DFT results

DFT (PBEsol) predicts that ZnCdSnO4 (Pmc21) has a mean Zn–neighbor distance (6 nearest neighbors) of 2.207 Å.